Calculated properties

Formula  Symmetry  Case  Method  Remark  Result
Ti2N  P42/mnm  In on Ti's site, rich limits set by the pure elements or spontaneous vacancies, ignoring other compounds  optB86b-vdW on r2SCAN geometries  not checked against measurements  dissolution energy of In from bulk In (Ti-rich) 3.93 eV; dissolution energy of In from bulk In (N-rich) 1.76 eV
NbSi2  P6_222  In_Nb, chemical-potential range limited by precipitation of the pure elements or by vacancies forming spontaneously, without other compounds as competing phases  optB86b-vdW on r2SCAN geometries  not checked against measurements  dissolution energy of In from bulk In (Nb-rich) 4.57 eV; dissolution energy of In from bulk In (Si-rich) 2.98 eV
Nb2N  P-31m  Ga_N, energetically preferred site among the inequivalent ones  optB86b-vdW on r2SCAN geometries  not checked against measurements  E_sol(Ga) vs. bulk Ga and N2 6.08 eV
AlSc  Pm-3m  vanadium on the Sc site  RPBE on r2SCAN geometries  not checked against measurements  defect formation energy of dissolved V, chemical potentials fixed by bulk V and bulk Sc 1.29 eV
Mo3Si  Pm-3n  Y_Mo, chemical-potential range limited by precipitation of the pure elements or by vacancies forming spontaneously, without other compounds as competing phases  RPBE on r2SCAN geometries  not checked against measurements  dissolution energy of Y from bulk Y (Mo-rich) 1.72 eV; dissolution energy of Y from bulk Y (Si-rich) 1.31 eV
interstitially incorporated Re in amorphous Ni55W45  -  starting positions at the largest voids, after relaxation, mean over sites  RPBE on r2SCAN geometries  not checked against measurements; a learned potential made the glass  solution energy referenced to bulk Re 0.28 eV
TaC  Fm-3m  Fe_C  DFT (r2SCAN)  not checked against measurements  Fe impurity formation energy, referenced to bulk Fe and diamond 4.42 eV
AlTi2N  P6_3/mmc  oxygen trapped by the titanium vacancy, 3 Al and 1 Ti around the O atom, energy to form the vacancy counted, O2 gas as the O source, removed Ti placed in a pure Ti reservoir  r2SCAN+rVV10 on rescaled r2SCAN geometries  not checked against measurements  energy of solution ΔE_sol (ZPE not included) -0.28 eV; energy of solution corrected for zero-point vibrations using r2SCAN frequencies -0.24 eV